Computed values

Pt3Hg2 in P-3m1 was studied in SevenNet-l3i5 (machine-learned potential), where its enthalpy of formation equals 0.10 eV atom⁻¹.
Within PBEsol, rhombohedral ordered ScSi1.5Ge0.5 in R-3m is found to have an enthalpy of formation of -0.35 eV atom⁻¹.
monoclinic B6Mo2Ta3W in C2 was studied in RPA@r²SCAN, where its enthalpy of formation equals -0.67 eV atom⁻¹.
PdGeTe in Pmn21 was studied in r²SCAN+SOC, where its enthalpy of formation equals -0.28 eV atom⁻¹.
Within HSE06, rhombohedral C4MoTaV2 in R3m is found to have an enthalpy of formation of -0.39 eV atom⁻¹.
orthorhombic MoSiW in Pmmn was studied in PET-MAD-S 1.6 (machine-learned potential), where its enthalpy of formation equals -0.16 eV atom⁻¹.
Within PBEsol, NbMoCu6 in P4/mmm is found to have an enthalpy of formation of 0.20 eV atom⁻¹.
Within BEEF-vdW, Y2PtP in Amm2 is found to have an enthalpy of formation of -1.32 eV atom⁻¹.